DFT results

According to optB86b-vdW, multilayer WSe2 with 4 layers in AbA–BcB–CbC–BaB registry (sites lettered from the bottom, anions in capitals) (remark: not checked against measurements) has a spacing between the facing atomic planes of layers 1 and 2 (from the bottom) of 3.199 Å, a spacing between the facing atomic planes of layers 2 and 3 (from the bottom) of 3.190 Å and a spacing between the facing atomic planes of layers 3 and 4 (from the bottom) of 3.200 Å.

According to r2SCAN+rVV10, a 5-layer stack of BN in Ab Bc Ab Ca Ac stacking (sites lettered from the bottom, anions in capitals) has a spacing between the facing atomic planes of layers 1 and 2 (from the bottom) of 3.277 Å, a spacing between the facing atomic planes of layers 2 and 3 (from the bottom) of 3.263 Å, a spacing between the facing atomic planes of layers 3 and 4 (from the bottom) of 3.262 Å and a spacing between the facing atomic planes of layers 4 and 5 (from the bottom) of 3.285 Å.

According to optB86b-vdW, multilayer WS2 with 6 layers in AbA–BcB–AbA–BcB–AbA–BcB registry (sites lettered from the bottom, anions in capitals) (remark: not checked against measurements) has a spacing between the facing atomic planes of layers 1 and 2 (from the bottom) of 3.067 Å, a spacing between the facing atomic planes of layers 2 and 3 (from the bottom) of 3.066 Å, a spacing between the facing atomic planes of layers 3 and 4 (from the bottom) of 3.065 Å, a spacing between the facing atomic planes of layers 4 and 5 (from the bottom) of 3.065 Å and a spacing between the facing atomic planes of layers 5 and 6 (from the bottom) of 3.068 Å.

At the optB86b-vdW level, few-layer MoS2 (5 layers, stacking order AbA-BcB-AbA-BaB-AcA) (sites lettered from the bottom, anions in capitals) (remark: not checked against measurements) shows a spacing between the facing atomic planes of layers 1 and 2 (from the bottom) of 3.037 Å, a spacing between the facing atomic planes of layers 2 and 3 (from the bottom) of 3.037 Å, a spacing between the facing atomic planes of layers 3 and 4 (from the bottom) of 3.059 Å and a spacing between the facing atomic planes of layers 4 and 5 (from the bottom) of 3.038 Å.